First-principles data

With r²SCAN+rVV10, we obtain for Cs4Np3S8V (R-3m) a total magnetic moment per atom of 0.88 μB per atom.

Calculations on Cu2Na2S4U (C2/m) with DFT-r2SCAN yield a total magnetic moment per atom of 0.00 μB per atom.

With r²SCAN+U, we obtain for AcCuKO3 (C2/m) a total magnetic moment per atom of 0.00 μB per atom.

With r²SCAN+U, we obtain for AgCu3F12K4 (I4/mmm) a total magnetic moment per atom of 0.00 μB per atom.

With DFT-r2SCAN, we obtain for Al2Co7Sc3 (R-3m) a total magnetic moment per atom of 0.00 μB per atom.

Calculations on Fe3HfTa2 (P4/mmm) with DFT-r2SCAN yield a total magnetic moment per atom of 0.20 μB per atom.

Calculations on CoRhY2Zn (Imm2) with DFT-r2SCAN yield a total magnetic moment per atom of 0.00 μB per atom.

Calculations on Ag2Cl8NiPb (P2/m) with r²SCAN+U+rVV10 yield a total magnetic moment per atom of 0.00 μB per atom.

With DFT-r2SCAN, we obtain for H10Ti4V (I4/m) a total magnetic moment per atom of 0.17 μB per atom.

Calculations on CrF3 (R-3) with r²SCAN+U+rVV10 yield a total magnetic moment per atom of 0.75 μB per atom.

Calculations on Mo5Mn (Cmmm) with DFT-r2SCAN yield a total magnetic moment per atom of 0.37 μB per atom.

With DFT-r2SCAN, we obtain for Ge2Ni5Rh (Pbam) a total magnetic moment per atom of 0.17 μB per atom.

With DFT-r2SCAN, we obtain for TiTaFeRu (P4mm) a total magnetic moment per atom of 0.22 μB per atom.

With DFT-r2SCAN, we obtain for B2GeIr5Mn2 (P4/mbm) a total magnetic moment per atom of 0.00 μB per atom.

With DFT-r2SCAN, we obtain for CaLa3Ga2 (Pmc21) a total magnetic moment per atom of 0.12 μB per atom.

Calculations on CoMn2Mo (Fm-3m) with DFT-r2SCAN yield a total magnetic moment per atom of 1.30 μB per atom.